First-principles data

| formula | space group | case | theory | remark | result | experiment |
|---|---|---|---|---|---|---|
| Ag2S | P212121 | (001) surface, 10.6 Å film | HSE06 | - | electron affinity 5.1 eV | Ag2S (P21/c): electron affinity = 3.66 eV |
| hexagonal CoMoAs2 | No. 194 | (10-10) face, 8.9 Å thin film | PBEsol | - | density of states within about 0.2 eV of the Fermi level 0.784 states/eV per atom | - |
| tetragonal Ba5SrLa2In8 | No. 139 | - | PBEsol | doubtful: the cell and its end members may not have kept one structure | energy of mixing from Sr3LaIn4 and Ba3LaIn4 in the P4/mmm structure -4.761 meV/atom | - |
| Sr2CrN3 | P-1 | (001) surface, 18.1 Å film | r²SCAN | - | ionization energy 3.3 eV | - |
| rhombohedral Rb4MnBr6 | No. 167 | - | r2SCAN+rVV10 | - | largest spin moment on one atom 4.630 μB | - |
| tetragonal ScPtPd2 | No. 123 | neutral Pd vacancy defect, 32-site supercell | BEEF-vdW | - | density of states within about 0.4 eV of the Fermi level 0.613 states/eV per atom | - |
| hexagonal Al3AsSb2 | No. 186 | neutral Al vacancy defect (next to 3 As and 1 Sb), 48-site supercell | r²SCAN | - | mean outward shift of the defect site's first shell of neighbours 0.017 Å; largest shift of a host atom 0.378 Å | - |
| BeCdGe2As4 | I-4 | - | LMBJ | - | computed band gap 0.9 eV | - |
| trigonal CsSnSbBr6 | No. 149 | (11-20) face, 7.4 Å thin film | r²SCAN | - | electron affinity 3.5 eV | - |
| W4CoCuAl10 | Pmmm | Ge substituting for Al (next to 6 Al, 1 Co, 1 Cu and 4 W), 10% Ge | HSEsol | - | density of states within about 0.4 eV of the Fermi level 0.199 states/eV per atom; spin polarisation near the Fermi level -9.28 %; net spin moment of the cell 1.896 μB; largest spin moment on one atom 1.870 μB | - |
| tetragonal Nb2PdSi2 | No. 127 | Nb-site Hf, 1 out of 12 | r2SCAN+SOC | doubtful: it includes the strain energy of another functional's geometry | substitution energy -0.6 eV | - |
| La9Ga4 | I4/m | (001) surface, 7.6 Å film | optB88-vdW | - | work function 3.1 eV | - |
| orthorhombic Mo3CoNi2Si3 | No. 44 | (100) face, 3.7 Å thin film | r2SCAN+rVV10 | - | surface energy 2.1 J/m2 | - |
| monoclinic YZr5N6 | No. 12 | (010) face, 14.6 Å thin film | LDA | - | density of states within about 0.2 eV of the Fermi level 0.324 states/eV per atom | - |
| monoclinic ZrAu6Ag | No. 12 | neutral Au vacancy defect (next to 1 Ag, 8 Au and 3 Zr), 32-site supercell | HSE06 | - | density of states within about 0.4 eV of the Fermi level 0.336 states/eV per atom | - |
| tetragonal Cs5AuO2Se | No. 123 | neutral Se vacancy defect, 36-site supercell | DD-r2SCANH | - | computed widest gap near the Fermi level 1.847 eV | - |
| LaPdIn4 | Cmcm | (110) surface, 4.4 Å film | r²SCAN | - | density of states within about 0.2 eV of the Fermi level 0.648 states/eV per atom | - |
| tetragonal Ba2TiSnS6 | No. 99 | - | r²SCAN | - | volume 26 Å³/atom | - |
| monoclinic Sn4GeTe5 | No. 12 | neutral Sn on the Te site (site 3 of 3), vs. pure elements, 30 atoms/cell | N12 | doubtful: it includes the strain energy of another functional's geometry | defect formation energy 1.0 eV | - |
| CoNi3Cu2Al6 | P4mm | Hg substituting for Al (site 2 of 6), 16.7% Hg | HSE06 | - | density of states within about 0.4 eV of the Fermi level 0.217 states/eV per atom; spin polarisation near the Fermi level -5.10 %; net spin moment of the cell 1.499 μB; largest spin moment on one atom 1.318 μB | - |
| orthorhombic Ga5Al2As7 | No. 44 | Ga-site Si (site 3 of 3), 1 out of 10 | r²SCAN | doubtful | substitution energy 1.7 eV | - |
| Nb2Co | I4/mcm | (101) surface, 9.6 Å film | HISS+SOC | - | work function 4.0 eV | - |
| tetragonal Sc3Au2Cu | No. 123 | (101) face, 9.4 Å thin film | PBEsol | - | surface energy 1.7 J/m2 | - |
| InAl3P3As | Pm | - | HSE06 | - | shear modulus (Hill average) 44.18 GPa; Young's modulus (Hill average) 112.2 GPa; Poisson's ratio (Hill average) 0.270; Vickers hardness (empirical estimate) 6.672 GPa; longitudinal speed of sound in a polycrystal 6.425 km/s; transverse speed of sound in a polycrystal 3.608 km/s | - |